DFT results

Task: estimate the ωB97X-D3(BJ) result for gaseous Al(vinyl)Cl⁺ (singlet, cation of: chloro(vinyl)aluminium).
Answer: aluminum–carbon distance (centre to ligand) 1.881 angstrom, distance between the aluminum and chlorine atoms 2.007 angstrom and C–Al–Cl interatomic angle 178 deg

Q: What does ωB97X-D3(BJ) give for gaseous AlMe(OMe)⁺ (singlet, cation of: methoxo(methyl)aluminium)?
A: The aluminum–carbon distance (centre to ligand) is 1.905 angstrom, the distance between the aluminum and oxygen atoms is 1.598 angstrom and the C–Al–O interatomic angle is 180 deg.

Task: estimate the ωB97X-D3(BJ) result for gaseous Al(nPr)Cl⁻ (singlet, anion of: chloro(propyl)aluminium).
Answer: aluminum–carbon distance (centre to ligand) 2.049 angstrom, distance between the aluminum and chlorine atoms 2.303 angstrom and C–Al–Cl interatomic angle 97 deg

Q: What does ωB97X-D3(BJ) give for the transition state of the gas-phase ligand exchange WH2Cp2 + Al(CH3)3 → WH2(CH3)Cp + Al(CH3)2Cp (singlet reaction channel)?
A: The forming Al–C bond length is 2.54 angstrom and the MBO(Al···C) for the bond being formed is 0.28.

Q: What does ωB97X-D3(BJ) give for the intermediate complex on the reactant side of the transition state for the gas-phase insertion AlH(CH3)2 + SiH2 → AlH(SiH2CH3)(CH3) (calculated as a singlet)?
A: The distance between the Al and C atoms whose bond is broken in the reaction is 1.95 angstrom, the Mayer bond order (MBO) of the Al–C bond cleaved during the reaction is 1.09, the r_Al–Si (bond formed during the reaction) is 2.57 angstrom, the Mayer bond order for the aluminum–silicon bond established in the course of the reaction is 0.51, the r_Si–C (bond formed during the reaction) is 3.88 angstrom and the Mayer bond order for the silicon–carbon bond established in the course of the reaction is 0.00.

Task: estimate the ωB97X-D3(BJ) result for the intermediate complex on the reactant side of the transition state for the gas-phase insertion Al(CH3)2Cl + SiF2 → Al(SiF2CH3)(CH3)Cl (calculated as a singlet).
Answer: distance between the Al and C atoms whose bond is broken in the reaction 1.94 angstrom, Mayer bond order (MBO) of the Al–C bond cleaved during the reaction 1.11, r_Al–Si (bond formed during the reaction) 3.05 angstrom, Mayer bond order for the aluminum–silicon bond established in the course of the reaction 0.05, r_Si–C (bond formed during the reaction) 4.15 angstrom and Mayer bond order for the silicon–carbon bond established in the course of the reaction 0.00

Q: What does ωB97X-D3(BJ) give for the transition state of the gas-phase ligand exchange Pt(MeCp)(CH3)3 + Al(CH3)2Cl → Pt(MeCp)(CH3)2Cl + Al(CH3)3 (singlet path, step 1 of 2)?
A: The r_Al–C (bond formed during the reaction) is 2.34 angstrom and the Mayer bond order for the aluminum–carbon bond established in the course of the reaction is 0.35.

Q: What does ωB97X-D3(BJ) give for the reactant complex of the gas-phase ligand exchange Ti(CH3)2Cp2 + AlH3 → TiH(CH3)Cp2 + AlH2(CH3) (calculated as a singlet)?
A: The r_Al–C (bond formed during the reaction) is 2.34 angstrom and the Mayer bond order for the aluminum–carbon bond established in the course of the reaction is 0.38.

Task: estimate the ωB97X-D3(BJ) result for gaseous AlMe(OSiH3)⁺ (singlet, cation of: methyl(siloxo)aluminium).
Answer: distance between the aluminum and carbon atoms 1.904 angstrom, distance between the aluminum and oxygen atoms 1.614 angstrom and C–Al–O interatomic angle 180 deg

Q: What does ωB97X-D3(BJ) give for the transition state of the gas-phase protolysis Al(CH3)3 + H2O2 → Al(CH3)2(OOH) + CH4 (singlet path)?
A: The distance between the Al and C atoms of the bond being broken is 2.12 angstrom, the Al–C Mayer BO (bond being broken) is 0.69, the distance between the H and O atoms of the bond being broken is 1.17 angstrom, the H–O Mayer BO (bond being broken) is 0.51, the forming Al–O bond length is 1.96 angstrom and the MBO(Al···O) for the bond being formed is 0.52.

Q: What does ωB97X-D3(BJ) give for the transition structure for formation of AlH(CH3)Cl and SiHCl2CH3 via gas-phase ligand exchange of Al(CH3)2Cl with SiH2Cl2 (singlet reaction channel)?
A: The distance between the Al and C atoms of the bond being broken is 2.06 angstrom, the Al–C Mayer BO (bond being broken) is 0.64, the distance between the Si and H atoms of the bond being broken is 1.60 angstrom, the Si–H Mayer BO (bond being broken) is 0.52, the forming Al–H bond length is 1.69 angstrom and the MBO(Al···H) for the bond being formed is 0.40.

Q: What does ωB97X-D3(BJ) give for the reactant complex of the gas-phase reaction Al(CH3CH(CH3)O)(CH3)2 + Si(NH2)(OSiH3)3 → Al(NHSi(OSiH3)3)(CH3CH(CH3)O)(CH3) + CH4 (singlet; second reactant: a molecular model of an amino group on oxide; surface modeled: silicon oxynitride)?
A: The distance between the Al and C atoms whose bond is broken in the reaction is 1.97 angstrom, the Mayer bond order (MBO) of the Al–C bond cleaved during the reaction is 1.16, the distance between the H and N atoms whose bond is broken in the reaction is 1.02 angstrom, the Mayer bond order (MBO) of the H–N bond cleaved during the reaction is 0.90, the r_Al–N (bond formed during the reaction) is 2.04 angstrom and the Mayer bond order for the aluminum–nitrogen bond established in the course of the reaction is 0.56.

Q: What does ωB97X-D3(BJ) give for the product complex of the vapor-phase ligand redistribution Ti(CH3)Cl3 + AlH3 → TiHCl3 + AlH2(CH3) (calculated as a singlet)?
A: The r_Al–C (bond formed during the reaction) is 1.94 angstrom and the Mayer bond order for the aluminum–carbon bond established in the course of the reaction is 1.11.

Q: What does ωB97X-D3(BJ) give for the transition state for formation of Al(C2H5)2(SiH3) and SiH3CH2CH3 from Al(C2H5)3 and Si2H6 by homogeneous vapor-phase silylation (singlet reaction channel)?
A: The distance between the Al and C atoms of the bond being broken is 2.13 angstrom, the Al–C Mayer BO (bond being broken) is 0.51, the d(Si–Si) of the breaking bond is 2.61 angstrom, the breaking-bond Si-Si bond order (Mayer) is 0.56, the forming Al–Si bond length is 2.51 angstrom and the MBO(Al···Si) for the bond being formed is 0.48.

Q: What does ωB97X-D3(BJ) give for the transition state of the gas-phase ligand exchange Pt(MeCp)(CH3)3 + AlH(CH3)2 → PtH(MeCp)(CH3)2 + Al(CH3)3 (step 2 of 2 on the singlet surface)?
A: The r_Al–C (bond formed during the reaction) is 2.00 angstrom and the Mayer bond order for the aluminum–carbon bond established in the course of the reaction is 0.93.

Q: What does PBE0-D3(BJ) give for gaseous Al(tBu)3?
A: The Al-C bond length (central atom to ligand) is 2.003 angstrom, the intrinsic atomic orbital charge on the central Al is 1.02 e and the Bader charge of the central Al atom is 2.24 e.

Task: estimate the ωB97X-D3(BJ) result for an intermediate of the gas-phase ligand exchange Pt(CH3)3Cp + AlH3 → PtH(CH3)3 + AlH2Cp (singlet state, old and new bonds both present).
Answer: r_Al–C (bond formed during the reaction) 2.03 angstrom and Mayer bond order for the aluminum–carbon bond established in the course of the reaction 1.09

Q: What does ωB97X-D3(BJ) give for gaseous AlMe2(SH)⁺ (doublet, cation of: dimethyl(sulfanyl)aluminium)?
A: The aluminum–carbon distance (centre to ligand) is 1.921 angstrom, the distance between the aluminum and sulfur atoms is 2.417 angstrom, the C-Al-C bond angle is 147 deg and the C–Al–S interatomic angle is 106 deg.

Q: What does PBE0-D3(BJ) give for gaseous AlMeCl2(OH2)?
A: The Al-C bond length (central atom to ligand) is 1.933 angstrom, the Al-Cl bond length (central atom to ligand) is 2.137 angstrom, the Al-O bond length (central atom to ligand) is 1.979 angstrom, the intrinsic atomic orbital charge on the central Al is 1.06 e and the Bader charge of the central Al atom is 2.40 e.

Task: estimate the ωB97X-D3(BJ) result for gaseous AlMe2(NEtMe) (name: (ethylmethylamido)dimethylaluminium).
Answer: aluminum–carbon distance (centre to ligand) 1.955 angstrom, distance between the aluminum and nitrogen atoms 1.781 angstrom, C-Al-C bond angle 124 deg and C–Al–N interatomic angle 118 deg

Task: estimate the ωB97X-D3(BJ) result for the gas-phase reaction Al(CH3)3 + Si(OH)(NH2)3 → Al(OSi(NH2)3)(CH3)2 + CH4 (second reactant: a molecular model of a silanol on nitride; surface modeled: silicon nitride).
Answer: bond length r(Al–C) (reactant 1, reacting bond) 1.96 angstrom, MBO of the reacting Al–C bond in reactant 1 1.05, atomic charge of Al in the first reactant from Hirshfeld population analysis 0.59 e, H–O interatomic distance for the bond undergoing reaction in the second reactant 0.96 angstrom and Mayer bond order of the reacting H-O bond in the second reactant 0.94

Task: estimate the ωB97X-D3(BJ) result for an intermediate in the gas-phase ligand-exchange reaction Al(CH3)3 + AlH3 → AlH(CH3)2 + AlH2(CH3) (singlet state, old and new bonds both present).
Answer: r_Al–C (bond formed during the reaction) 2.11 angstrom and Mayer bond order for the aluminum–carbon bond established in the course of the reaction 0.63

Task: estimate the ωB97X-D3(BJ) result for gaseous AlMe2(NMe2)⁺ (doublet, cation of: (dimethylamido)dimethylaluminium).
Answer: aluminum–carbon distance (centre to ligand) 1.920 angstrom, distance between the aluminum and nitrogen atoms 1.968 angstrom, C-Al-C bond angle 139 deg and C–Al–N interatomic angle 111 deg

Task: estimate the ωB97X-D3(BJ) result for the product complex of the gas-phase ligand exchange Rh(C2H4)2Cp + AlH3 → RhH(C2H4)2 + AlH2Cp (calculated as a singlet).
Answer: r_Al–C (bond formed during the reaction) 2.08 angstrom and Mayer bond order for the aluminum–carbon bond established in the course of the reaction 1.35